## MoSi2 (moly disilicide) (I4/mmm), Ru_i diffusion
optB86b-vdW on r2SCAN geometries results
remark: not checked against measurements; may not be converged with the cell's size
solution energy at the highest saddle (against bulk Ru): 7.25 eV

## the reaction CC(O)O* → CO2* + C* on Rh(211)
rev-vdW-DF2 results
remark: not checked against measurements
reaction energy (each species adsorbed separately): -0.37 eV

## SrPd2Bi2 (P4/nmm), r2SCAN structure
r2SCAN + Boltzmann transport with a constant mean free path results
remark: this method missed its lab check; without dispersion, so weakly bound layers or chains may lie too far apart; so anisotropic that a polycrystal's value can lie far from the mean
apparent carrier density from the size of the mean Hall coefficient at 295 K: 2.49 ×10²² cm⁻³
Hall mobility at 295 K per nm of mean free path: 1.28 cm²/(V s)

## glassy In2O3, In atom (bonded to 5 O at 2.09 to 2.15 Å), defect-free, quenched sample 2
r2SCAN meta-GGA results
remark: such values missed their lab check, which had only other elements; a learned potential made the glass
quadrupole coupling C_Q of ¹¹⁵In: 258 MHz
field-gradient asymmetry η: 0.63

## zinc-blende aluminium arsenide, niobium atom occupying an aluminum lattice site (Nb_Al)
r2SCAN meta-GGA results
distance from the Nb atom to its nearest neighbour, As (charge +2): 2.50 Å
displacement of the Nb atom from the lattice site (charge +2): 0.09 Å
distance from the Nb atom to its nearest neighbour, As (charge +1): 2.53 Å
displacement of the Nb atom from the lattice site (charge +1): 0.08 Å
distance from the Nb atom to its nearest neighbour, As (charge 0): 2.55 Å
displacement of the Nb atom from the lattice site (charge 0): 0.06 Å

## inward transport of hydrogen atoms at the (110)-oriented niobium surface, 1.6 H atoms/nm², from its most stable site up to 2.15 Å deep to that 2.15 to 4.3 Å deep, no tunneling
RPBE + harmonic transition-state theory on rescaled rev-vdW-DF2 geometries and vibrations results
log10 of the rate constant in s⁻¹ (200 °C): 12.0
log10 of the rate constant in s⁻¹ (300 °C): 12.3
log10 of the rate constant in s⁻¹ (400 °C): 12.4

## GaP(001)-(2×2), H-covered, reaction In(CH3)3(g) + H* → In(CH3)2* + CH4(g) (exchange with a surface group; the molecule's C atom bonds to the surface group's H atom, and the rest of the molecule stays on the surface) at a surface P atom, one H on each dimer, 1.18 nm² cell
r2SCAN+rVV10 results
remark: not checked against measurements
adsorption energy before reaction (negative if bound): -0.95 eV
reaction energy (from the separated reactants to the separated products): -1.66 eV
reaction energy (from the separated reactants to the adsorbed products, before desorption): -1.85 eV
desorption energy of the gaseous product: 0.19 eV

## amorphous In-Ga-O with In:Ga = 2:1, O atom (bonded to 3 In; 2.98 Å from the defect) at an O vacancy (charge +2; the missing O was bonded to 1 In and 2 Ga; nearest metals Ga at 2.1 Å, In at 2.4 Å, Ga at 2.6 Å, In at 3.3 Å and In at 3.3 Å)
HSE06 on r2SCAN geometries results
remark: such values missed their lab check; a learned potential made the glass; the sign means little, as η is near 1
quadrupole coupling C_Q of ¹⁷O: 4.87 MHz

## hydroxylated α-cristobalite SiO2(101) (single silanols, 4.9 OH/nm²), C atom (in C2H5Al; bonded to 2 H and Al) of the adsorbed product of the step O-AlMe2* + H → O-AlMe(CH2)* + H2 (earlier: AlMe3 monomer binds at O-H and loses Me as CH4), coverage 0.61 per nm²
HSE06 ΔSCF on r2SCAN+rVV10 geometries results
remark: not checked against measurements; the product may have lower forms; less sure, as electrons probably drifted into a level that the hole pulls down; about the mean of a spin-split line
core-level C 1s binding-energy shift (relative to C bonded to 3 H and Al in gaseous AlMe3): 0.44 eV

## C diffusion into the Si-terminated IrSi(011) surface, axes b < a < c, 1.3 C atoms/nm², from its most stable site on the surface to that up to 2.15 Å deep
r2SCAN+rVV10 on rescaled rev-vdW-DF2 geometries results
remark: not checked against measurements
overall barrier (without zero-point energy): 1.68 eV

## glassy InGaZnO4, O atom (bonded to 1 In, 1 Ga and 2 Zn; 3.85 Å from the defect) at an O vacancy holding two H (charge 0; as two H on metals; the missing O was bonded to 1 In and 2 Ga; nearest metals Ga at 2.0 Å, Ga at 2.0 Å, In at 2.4 Å, Zn at 2.9 Å and Zn at 3.0 Å)
r2SCAN meta-GGA results
remark: such values missed their lab check; a learned potential made the glass
quadrupole coupling C_Q of ¹⁷O: -2.28 MHz
field-gradient asymmetry η: 0.53

## Br + Cd system (two neutral atoms in free space), lowest electronic state found, spin-unrestricted
scalar-relativistic r2SCAN results
expectation value of S² (2.2 Å apart): 0.75
expectation value of S² (2.4 Å apart): 0.75

## zinc-blende GaAs (F-43m), vacancy of Ga, charge -1, spin 1, about C3v symmetry, nucleus: Ga with 4 As at 2.43 to 2.48 Å, 4.58 Å from the atom with the most spin, mean of 3 alike
PBEsol on HSE06 geometries results
remark: probably depends on the cell's size
net spin on the atom (in its Voronoi cell): 0.008 electrons

## hydroxylated α-Al2O3(0001) surface with 15.3 bridging OH groups per nm², band of the bend of CH bonded to two C and Hf (mixed with the C-C stretch of CH bonded to two C and Hf; the highest in wavenumber of 8 such; one mode per cell) at the reacting site after the step O-H* + Hf(MeCp)2Me(OMe) → O-Hf(MeCp)2(OMe)* + CH4, 1.4 nm² cell
GGA-PBEsol results
remark: not checked against measurements; the product may have lower forms
infrared intensity (per cell, field normal to the surface): 0.2 km/mol

## vapor-phase Zn(NH2) splitting into one zinc atom and NH2
B2GP-PLYP-D3(BJ)//ωB97X-D3(BJ) results
remark: not checked against measurements
bond dissociation energy at 0 K: 1.03 eV

## cubic Y2O3 (Ia-3), interstitial F
HSE06 hybrid DFT results
remark: a lower state may be missing; a further charge may be stable; this method missed its lab check
lowest stable charge: -1 e

## gas-phase dissociative attachment (e + FeBr(CO)4 → CO + FeBr(CO)3⁻)
r2SCAN-D4//ωB97X-D3(BJ) results
remark: not checked against measurements; the double hybrid and the other functionals disagree
thermochemical threshold energy at 0 K: -1.66 eV

## pristine Cu2O(111), ordered monolayer of the alcohol C10H5F17O (R-OH → RO* + H*, R = 1H,1H,2H,2H-perfluorodecyl, H* on a surface anion)
rev-vdW-DF2 results
remark: not checked against measurements; a non-stoichiometric surface may be more stable; a small difference, which magnifies errors; at one density or more, protons moved, so the layer isn't quite the equation's product; at one density or more, includes a rearrangement of the surface
reaction energy per added molecule (on going from 2.15 to 3.23 per nm², negative if favourable): -2.2 eV

## otherwise H-terminated Si(001)-2×1, band of the antisymmetric Ge-H stretch of GeH3 bonded to Si (mixed with the antisymmetric Ge-H stretch of GeH3 bonded to Ge; 2 modes per cell) at the reacting site after the step Ge2H6(g) → GeH3* + GeH3* (at neighbouring atoms of two dimers in one row (bare Si and bare Ge)), 2.4 nm² cell
GGA-PBEsol results
remark: not checked against measurements; the product may have lower forms
infrared intensity (per cell, field normal to the surface): 0.8 km/mol

## ZrN (zirconium(III) nitride) (Fm-3m), copper diffusing by the vacancy mechanism, on Zr's site, paired with a vacancy of Zr
r2SCAN meta-GGA results
Bader charge of Cu (in the lowest state): 0.48 e
magnetic moment of Cu (in the lowest state): 0.0 μB
relaxation volume (in the lowest state): -1.1 Å³
shortest Cu-N distance (in the lowest state): 1.82 Å

## clean molybdenum (110) surface, reaction HCOOH → CHO2* + H* (by C-H scission), 1.12 nm² cell
optB88-vdW//r2SCAN+rVV10 results
remark: r2SCAN+rVV10 missed its lab check on barriers
activation barrier (from the adsorbed state): 0.49 eV
transition-state energy (relative to the separated reactants): -1.22 eV

## 4H-carborundum, phosphorus–phosphorus defect pair (P_C–P_Si), in its lowest form at each charge
DD-r2SCAN results
remark: not checked against measurements
relaxation volume (charge 0): 11.0 Å³
slope of the formation energy with tensile biaxial strain in the (001) plane (charge 0): -308 meV/%
slope of the formation energy with tensile strain under uniaxial stress along [100] (charge 0, minimum over orientations): -142 meV/%
slope of the formation energy with tensile strain under uniaxial stress along [100] (charge 0, maximum over orientations): -85 meV/%

## gas-phase CrO2(OH)2 fragmentation yielding CrO2(OH) and OH
ωB97M-V//ωB97X-D3(BJ) results
remark: not checked against measurements; unsure, as CCSD(T) disagrees; the double hybrid and the other functionals disagree
bond dissociation energy at 0 K: 3.19 eV

## Rh self-diffusion along the coincidence interface of Rh(111) with Si-terminated 3C-SiC(111), matched at 4:3 surface cells, rotated by 30°, SiC strained by 0.7% and 0.7%
r2SCAN meta-GGA results
remark: this method missed its lab check; an idealized interface; metastable, as the host can rebuild around the defect; may depend on the cell's width
formation energy of the Rh self-interstitial: 3.14 eV

## hexagonal gallium mononitride, zinc–vacancy defect pair (Zn_Ga–V_N), charge +2
r2SCAN meta-GGA results
remark: such values missed their lab check, which had only other elements
initial-state Ga 2p binding-energy shift from the perfect crystal (mean over 2 atoms 2.9 Å from the defect's centre): 1.76 eV
initial-state Ga 2p binding-energy shift from the perfect crystal (one atom 3.0 Å from the defect's centre): 1.66 eV
initial-state Ga 2p binding-energy shift from the perfect crystal (mean over 2 atoms 3.7 Å from the defect's centre): 0.43 eV
initial-state Ga 2p binding-energy shift from the perfect crystal (mean over 2 atoms 3.9 Å from the defect's centre): 0.46 eV

## 6-atom molybdenum nucleus on the clean distorted cubic TaN(100) surface, lowest flat-lying form
GGA-PBEsol results
remark: a soft, vacancy-free slab, unlike the real crystal
shortest Mo-Mo distance within the cluster: 2.41 Å
shortest distance to a surface N atom: 2.01 Å
net Bader charge on the cluster: 0.55 e
net Hirshfeld spin moment on the cluster: 0.0 μB
adhesion energy against the free cluster frozen in this shape (positive if bound): 18.12 eV

## amorphous Ga2O3, O atom (bonded to 3 Ga; 3.17 Å from the defect) at an O vacancy holding one H (charge +1; as H on metal; the missing O was bonded to 3 Ga; nearest metals Ga at 1.7 Å, Ga at 2.5 Å, Ga at 2.6 Å, Ga at 3.6 Å and Ga at 3.6 Å)
r2SCAN meta-GGA results
remark: not checked against measurements; a learned potential made the glass; includes a lasting rearrangement of the glass; without the cell's charged background, about 0.2 eV higher per unit of positive charge; with the core hole its sign may differ
initial-state O 1s binding-energy shift (relative to its element's mean in the defect-free film): -0.51 eV
initial-state O 1s binding-energy shift (relative to the same atom without the defect): -0.15 eV

## tetragonal (P42/nmc) HfO2 with uncompensated O vacancies on 3.12% of the O sites, clamped to the polar phase's (111) plane at 0% biaxial strain, in its own lowest orientation, Hf32O62 cell
r2SCAN meta-GGA results
remark: the same calculation in r2SCAN+rVV10 missed its lab check; the tetragonal cell is distorted, and is tetragonal only on average; functionals disagree widely
mean static permittivity (at fixed strain): 35.8
static permittivity normal to the film (at fixed strain, with its fourfold axis at about 55° to the film's normal): 31.5
lowest principal static permittivity (at fixed strain): 19.0
middle principal static permittivity (at fixed strain): 38.6
highest principal static permittivity (at fixed strain): 49.9

## gaseous InH(NEtMe), name: (ethylmethylamido)hydridoindium
B2GP-PLYP-D3(BJ)//ωB97X-D3(BJ) results
remark: not checked against measurements
vertical ionization energy: 7.40 eV
adiabatic ionization energy: 6.20 eV
vertical electron affinity: 1.05 eV
adiabatic electron affinity: 1.61 eV
anion vertical detachment energy: 1.92 eV

## gaseous (tert-butyl)phosphine (PH2(tBu)), P atom (bonded to 2 H and C), isolated molecule
r2SCAN on r2SCAN+rVV10 geometries results
Bader charge of P (ground state): 1.31 e
Bader charge of P (with the core hole, counting its charge): 0.36 e

## AlHI2(ads) → AlI2(ads) + H(ads) on CoAl(110) with mixed Al/Co termination
r2SCAN+rVV10//rev-vdW-DF2 results
remark: the same calculation in rev-vdW-DF2 missed its lab check; an adsorbate has partly split; only an estimate, as no saddle converged; the slab's lower magnetic state isn't used
activation barrier from the adsorbed reactant: 0.43 eV

## the reaction CH2C(O)O* → CHC(O)O* + H* on Ru(10-11)
harmonic transition-state theory on rev-vdW-DF2 results
remark: this method missed its lab check on barriers
log10 of the forward rate constant in s⁻¹ (200 °C): 7.1
log10 of the forward rate constant in s⁻¹ (300 °C): 8.3
log10 of the forward rate constant in s⁻¹ (400 °C): 9.1
log10 of the backward rate constant in s⁻¹ (300 °C, per site at unit coverages): 7.5